Calculated properties

An In atom (bonded to 6 O; 3.89 Å from the defect) at an O vacancy (charge 0; the missing O was bonded to 2 In and 1 Ga; nearest metals In at 1.7 Å, In at 2.1 Å, Ga at 2.4 Å, Ga at 3.1 Å and Ga at 3.4 Å) in amorphous InGaZnO4 (cooled at 270 K/ps) was studied in DFT-r2SCAN (remark: such values missed their lab check, which had only other elements; a learned potential made the glass; the structure isn't a minimum in HSE06), where its quadrupole coupling constant C_Q of ¹¹⁵In equals -209 MHz and its η_Q equals 0.75.